| Compound | Case | Theory | Remark | Arrhenius Ea of the reaction from the adsorbed state at 250 °C [eV] | log10 of the first-order rate constant for reaction of the adsorbed species, in s⁻¹, at 250 °C | log10 kr (reverse reaction, kr in s⁻¹) at 250 °C | log10 of the fraction of impinging molecules that react at 250 °C |
|---|---|---|---|---|---|---|---|
| amorphous SiO2 film surface with an areal OH density of 4.1/nm² | reaction O-H* + HfI4 → O-HfI3* + HI at a full inhibitor layer of acetic acid (bound by AcOH + OH* → C2H3O2* + H2O; 3.4 per nm²), 1.45 nm² supercell, gas pressure 10 Pa | transition-state theory on ωB97M-V//r2SCAN+rVV10 | not checked against measurements; a higher saddle may lie on the way; an unconfirmed saddle; one patch of a glass that a learned potential made; the slab has a lower form; with estimated vibrations | 0.75 | 5.9 | 7.6 | 0.0 |